Calculated properties

formula & theory & remark & result \\
\hline
CuAlTe$_2$(110) covered by TiO(20$\bar{1}$) & r2SCAN+rVV10 with HSE06 band edges & this method failed a lab check: a barrier's change between two metals on one substrate & electron barrier 1.38 eV; hole barrier 0.73 eV \\
SiC(110) (zinc blende structure)/TiAl(101) interface & r2SCAN+rVV10 with HSE06 band edges & - & electron barrier 0.46 eV \\
Cd/SiGe(110) & r2SCAN with HSE06 band edges & - & electron barrier 0.86 eV; hole barrier 0.18 eV \\
CaTiO$_3$(010) covered by Al(100) & r2SCAN+rVV10 with HSE06 band edges & this method failed a lab check: a barrier's change between two metals on one substrate & electron barrier 0.23 eV; hole barrier 3.69 eV \\